Simulation summary

GGA-PBEsol run on Al3Sb2P (100) (space group Cmc21), thickness t = 12.5 Å finished: specific surface energy = 0.62 J m⁻²